1. NiFeHTeO6 [P2_1, monoclinic]: r2SCAN+U maximum altermagnetic splitting ΔE_max 0.22 eV, average AM spin splitting 0.038 eV, energy gain of the most stable altermagnetic configuration over the lowest non-altermagnetic one 0.7 meV per magnetic atom